Calculated properties

r²SCAN gives the Cu_Mg defect in wolframite-type MgWO₄ [P2/c, No. 13] (sublattice concentration 1/4) a total spin magnetic moment of the cell of 1 Bohr magnetons and a largest on-site spin moment of 0.723 Bohr magnetons.

mTASK predicts that a neutral Fr interstitial in FrMnSb [P4/nmm] (24-atom cell) has a total spin magnetic moment of the cell of 1 Bohr magnetons and a largest on-site spin moment of 4.556 Bohr magnetons.

r2SCAN+rVV10 predicts that the In_Ni defect in B2 NiMn (sublattice concentration 1/16) (remark: doubtful) has a total spin magnetic moment of the cell of 76.17 Bohr magnetons.

PBEsol gives the S_Cl defect in LiAgCl₂ [I4̄2d, No. 122] (sublattice concentration 1/16) a total spin magnetic moment of the cell of 1 Bohr magnetons and a largest on-site spin moment of 0.328 Bohr magnetons.